Compound  Space group  Theory  Remark  Energy of mixing from SrZrO3 and SrHfO3 in the I4/mcm structure [meV/atom]
ZrHfSr₂O₆  I4/m, tetragonal  SevenNet-l3i5+D3(BJ) (machine-learned potential)  doubtful: the cell and its end members may not have kept one structure  -0.346